At the RPBE on rescaled r²SCAN geometries level, cleavage through a sheet of Sc on Mo sites in the (001) plane of MoSi2 [I4/mmm] (C11b structure, 2.44 Sc per nm² or 1 per 4 primitive cells of the plane, neutral cell, cut between atomic planes 1.33 Å apart, with Si outermost on both sides) (remark: not checked against measurements) shows a change in unrelaxed cleavage energy per Sc atom with respect to the pristine crystal of -1.04 eV, an ideal cleavage strength (rigid separation, estimated at the opening where the r2SCAN stress peaks) of 29.7 GPa and a peak traction change Δσ_max/σ_max,0 relative to the pure crystal (estimated at the r²SCAN peak opening) of -7.9 %.